Simulation summary

[AM05] Hf2Ta2WRu (Pmm2), 2 + 2 superlattice: theoretical VBM–CBM gap = 0.00 eV
[MS0] orthorhombic Y₂GaSn₂ (Immm): theoretical VBM–CBM gap = 0.00 eV
[M08-SO] MgHgCd2Se4 (I-4), 1 + 1 superlattice: theoretical VBM–CBM gap = 3.05 eV
[PBEsol+DMFT] CoMoAs2 (P63/mmc): theoretical VBM–CBM gap = 0.00 eV
[HSE] tetragonal Gd₂SbO₂ (I4/mmm): theoretical VBM–CBM gap = 0.00 eV
[rev-vdW-DF2] orthorhombic PNCl₂ (Cmc2₁): theoretical VBM–CBM gap = 4.17 eV
[PBE0] chalcopyrite AgInS2 (I-42d): theoretical VBM–CBM gap = 2.16 eV; vs observed: band gap = 1.9 eV (chalcopyrite, direct, at unspecified low temperature, electroreflectance)
[LDA] Ni2Al (I4/mcm): theoretical VBM–CBM gap = 0.00 eV